Formula; Space group; Method; Result
LaMg₂Ga₆; P6/mmm; r2SCAN meta-GGA; "real part of the dielectric constant at a wavelength of 633 nm 3.6; Im(ε) at 633 nm 28"
Ba₆PdAu₂; P2₁/c; r2SCAN meta-GGA; "mean Ba Bader volume 42.5 Å3; mean Pd Bader volume 42.2 Å3; mean Au Bader volume 51.8 Å3"
CsRbCoCl₄; P2₁/m; r²SCAN+U+rVV10; splitting between the top valence band and the next same-spin band 0.00 eV
Pd₃Au₄Bi; Immm; r2SCAN meta-GGA; "occupation n_4d per Pd atom 9.4; DOS-weighted average of E − EF over occupied Pd 4d states -2.34 eV; occupation n_5d per Au atom 9.7; DOS-weighted average of E − EF over occupied Au 5d states -4.31 eV; occupation n_6s per Bi atom 1.8; DOS-weighted average of E − EF over occupied Bi 6s states -11.09 eV"
Tl₂ZnCl₂F₂; C2/m; r²SCAN+rVV10; volume per atom 21.2 Å^3/atom
ScAg3Au; Cm; r2SCAN meta-GGA; "Sc 3d partial density of states at the Fermi level per eV per Sc atom 0.83; Ag 4d partial density of states at the Fermi level per eV per Ag atom 0.031; Au 5d partial density of states at the Fermi level per eV per Au atom 0.047"
C6H14F2MoN2O4; C2/c; r²SCAN+rVV10; electron m* (∥ c) 10 m₀
Au4I3Cl; Cmm2; r²SCAN+rVV10; "electric field gradient Vzz at Cl -17.3 ×10²¹ V/m²; asymmetry parameter of the electric field gradient at Cl 0.37; absolute value of the nuclear quadrupole coupling constant of chlorine 34.3 MHz; highest NQR transition frequency for Cl 17.5 MHz"
C₁₄H₁₅IO₄S; P-1; r²SCAN+rVV10; "occupation n_2p per C atom 2.8; occupied C 2p band center relative to the valence band maximum -5.06 eV; occupation n_1s per H atom 0.7; occupied H 1s band center relative to the valence band maximum -5.32 eV; occupation n_2p per O atom 4.5; occupied O 2p band center relative to the valence band maximum -4.16 eV"
CsTlCoCl6; C2; r²SCAN+U+rVV10 shifted to the HSE06 gap; "photon energy at which the direct absorption coefficient reaches 1 μm⁻¹ 3.64 eV; computed absorption onset energy minus bandgap 0.24 eV; photon energy at which the direct absorption coefficient reaches 10 μm⁻¹ 4.16 eV; direct contribution to the absorption coefficient at 589 nm 0.00 per μm; η_max of an ideal 0.5 μm thick solar cell (direct transitions only) 0.8 %"
La₃AgO; Cmcm; r²SCAN+rVV10; "elastic constant C44 17.0 GPa; elastic constant C55 24.5 GPa; elastic constant C66 14.0 GPa"
Ca₆PtZn₅; Cmmm; r2SCAN meta-GGA; "absorptive part of the interband relative permittivity at 0.5 eV 52; absorptive part of the interband relative permittivity at 0.75 eV 21; absorptive part of the interband relative permittivity at 1 eV 11; absorptive part of the interband relative permittivity at 1.25 eV 7.1; absorptive part of the interband relative permittivity at 1.5 eV 5.4; absorptive part of the interband relative permittivity at 2 eV 4.2"
C₁₀H₁₆ClN₂S₄Sb; P-1; r²SCAN+rVV10; "occupation n_3p per Cl atom 5.6; occupied Cl 3p band center relative to the valence band maximum -1.46 eV"
Sr₂Pt₄GaSn₃; P-4m2; r2SCAN meta-GGA; "ωp 4.54 eV; rms electron group velocity at EF 5.98 ×10⁵ m/s; ρ0 × λ 14.8 ×10⁻¹⁶ Ω m²; minimum plasma energy ħω_p 3.06 eV; maximum Drude plasma frequency 5.12 eV; ρλ along the most favorable axis 11.4 ×10⁻¹⁶ Ω m²"
BaAu₂Ga; Pnma; r2SCAN meta-GGA; Fermi-level density of states g(EF) in the presence of SOC 0.25 per eV per atom
Am2Sn2O7; Fd-3m; r2SCAN meta-GGA; CBM effective mass 5.20 m₀
La3Mn4Si4; I-43m; r2SCAN meta-GGA; "maximum integrated spin magnetization within an atomic sphere 3.35 Bohr magnetons; relative energy of the lowest-lying non-altermagnetic spin structure (lowest altermagnet taken as zero) -42 meV per magnetic atom"
NiS₆F₂; C2/m; HSE06 hybrid DFT; computed energy band gap 2.34 eV
Sc₄CO; Imma; r2SCAN meta-GGA; "occupation n_3d per Sc atom 1.7; DOS-weighted average of E − EF over occupied Sc 3d states -1.89 eV; occupation n_2p per C atom 3.5; DOS-weighted average of E − EF over occupied C 2p states -2.79 eV; occupation n_2p per O atom 5.0; DOS-weighted average of E − EF over occupied O 2p states -6.42 eV"
C₁₄H₁₀N₆O₄Zn; Cc; HSE06 hybrid DFT; "computed direct gap Eg^dir 4.45 eV; computed band-gap energy (incl. SOC) 4.43 eV"
BaPb2SnS4; Imma; r²SCAN+rVV10; volume per atom 27.4 Å^3/atom
SrBeAs₂; Fmm2; r2SCAN meta-GGA; "absorptive part of the interband relative permittivity at 3 eV 6.4; absorptive part of the interband relative permittivity at 5 eV 14"
InBrF2; C2/m; r²SCAN+rVV10; CBM effective mass 0.45 m₀
Nb2MnNi3; P63/mmc; r2SCAN meta-GGA; "Nb local moment -0.47 Bohr magnetons; Mn local moment 3.12 Bohr magnetons; Ni local moment 0.28 Bohr magnetons"